[r2SCAN+U] FeMgP₂O₇ [P-1]: shear modulus = 59.1 GPa, Young's modulus = 151 GPa, Poisson ratio = 0.28, density = 3.48 g/cm³, hydrostatic bulk modulus = 108 GPa, universal anisotropy index = 0.92
[r2SCAN] SnLi₂TeO₆ [Pnn2]: shear modulus = 64.3 GPa, Young's modulus = 162 GPa, Poisson ratio = 0.26, density = 5.41 g/cm³, hydrostatic bulk modulus = 106 GPa, universal anisotropy index = 0.54
[r2SCAN] SnBiSbO₆ [P312]: shear modulus = 65.8 GPa, Young's modulus = 172 GPa, Poisson ratio = 0.30, density = 7.34 g/cm³, hydrostatic bulk modulus = 138 GPa, universal anisotropy index = 0.61
[r2SCAN] EuAg5 [P6/mmm]: shear modulus = 25.2 GPa, Young's modulus = 67.8 GPa, Poisson ratio = 0.35, density = 9.02 g/cm³, hydrostatic bulk modulus = 73.1 GPa, universal anisotropy index = 0.12
[r2SCAN] InFe₂Y [Pmma]: shear modulus = 47.0 GPa, Young's modulus = 119 GPa, Poisson ratio = 0.27, density = 6.96 g/cm³, hydrostatic bulk modulus = 84.0 GPa, universal anisotropy index = 0.91
[r2SCAN] Ni6CuGa5 [Cmmm]: shear modulus = 39.8 GPa, Young's modulus = 111 GPa, Poisson ratio = 0.40, density = 9.01 g/cm³, hydrostatic bulk modulus = 176 GPa, universal anisotropy index = 22
[r2SCAN+U] SrAg2MnV2O8 [C2/c]: shear modulus = 21.5 GPa, Young's modulus = 57.5 GPa, Poisson ratio = 0.34, density = 5.18 g/cm³, hydrostatic bulk modulus = 37.5 GPa, universal anisotropy index = 5.5
[r2SCAN] AlPt₆Ni [Fmmm]: shear modulus = 59.4 GPa, Young's modulus = 165 GPa, Poisson ratio = 0.39, density = 17.9 g/cm³, hydrostatic bulk modulus = 243 GPa, universal anisotropy index = 4.2